{"formula": "orthorhombic strontium magnesium hydride SrMgH4", "sg": "Cmc21", "xc": "r2SCAN meta-GGA", "bulk modulus K [GPa]": 41}